Q: What does GGA-PBEsol give for Mo diffusion along the coincidence interface between Rh (111) and the O-terminated (0001) face of α-quartz SiO2 (near-coincidence 13:4 cell, rotated through 13.9°, SiO2 layer under -1.5% and -1.5% in-plane strain) (remark: the same calculation in r2SCAN missed its lab check; an idealized interface; metastable, as the host can rebuild around the defect; not relaxed in its magnetic state)?
A: The diffusion barrier of the Mo interstitial or interstitialcy along [-101] is 1.86 eV and the diffusion barrier of the Mo interstitial or interstitialcy along [1-21] is 1.86 eV.